r2SCAN run on Sr2Fe2As2N in C2/m finished: C46 = 4.4 GPa
r2SCAN+rVV10 run on MgHg3Te4 in I-42m finished: C11 = 51.6 GPa, C12 = 37.0 GPa, C13 = 36.8 GPa, C33 = 51.7 GPa, C44 = 19.2 GPa, C66 = 19.1 GPa
r2SCAN run on trigonal Pt₂BiO₆ in P3̄1m finished: C11 = 277 GPa, C12 = 142 GPa, C13 = 112 GPa, C33 = 140 GPa, C44 = 80.5 GPa, C15 = 4.3 GPa
r2SCAN+rVV10 run on monoclinic Rb₃BS₃ in P2₁/c finished: C11 = 18.2 GPa, C12 = 12.9 GPa, C13 = 13.4 GPa, C22 = 40.3 GPa, C23 = 12.7 GPa, C33 = 40.9 GPa
r2SCAN+rVV10 run on C30H28B2N2O4 in P-1 finished: C11 = 15.4 GPa, C12 = 9.3 GPa, C13 = 12.0 GPa, C22 = 22.2 GPa, C23 = 10.9 GPa, C33 = 23.1 GPa
r2SCAN+rVV10 run on monoclinic CuPS₄ in C2/c finished: C11 = 99.9 GPa, C12 = 8.6 GPa, C13 = 24.0 GPa, C22 = 12.7 GPa, C23 = 8.7 GPa, C33 = 19.5 GPa
r2SCAN run on SrCa3Sn4O12 in Pm finished: C44 = 98.1 GPa, C55 = 88.8 GPa, C66 = 82.0 GPa, C15 = -4.0 GPa, C25 = -0.3 GPa, C35 = -1.5 GPa
r2SCAN+rVV10 run on monoclinic Sr₃SbP in P2₁/c finished: C11 = 83.0 GPa, C12 = 21.1 GPa, C13 = 18.4 GPa, C22 = 62.1 GPa, C23 = 24.6 GPa, C33 = 49.6 GPa
r2SCAN run on orthorhombic AlNi₂Tb₂ in Immm finished: C44 = 22.1 GPa, C55 = 35.4 GPa, C66 = 53.3 GPa
r2SCAN run on tetragonal FeRu₂Si in P4/mmm finished: C11 = 454 GPa, C12 = 168 GPa, C13 = 177 GPa, C33 = 435 GPa, C44 = 155 GPa, C66 = 133 GPa
r2SCAN run on BiZn2VO6 in P-1 finished: C44 = 25.0 GPa, C55 = 30.9 GPa, C66 = 37.3 GPa, C14 = 1.6 GPa, C15 = 9.5 GPa, C16 = -6.1 GPa
r2SCAN run on orthorhombic NbTi₃ in Pmmn finished: C44 = 27.2 GPa, C55 = 5.9 GPa, C66 = 36.0 GPa